Calculated properties

a 6-atom Ru cluster on hydroxylated monoclinic HfO2(-111), with 2.3 terminal OH and 2.3 bridging OH per nm², lowest heaped or upright form
functional: r2SCAN+rVV10
minimum intra-cluster Ru-Ru bond length: 2.26 angstrom
nearest-neighbor distance to a surface O atom: 2.10 angstrom
Σq_Bader over the cluster atoms: 0.27 e
sum of the Hirshfeld spin moments of the cluster atoms: 3.8 Bohr magnetons
adhesion energy of the cluster to the support, without cluster relaxation energy (positive = attractive): 6.25 eV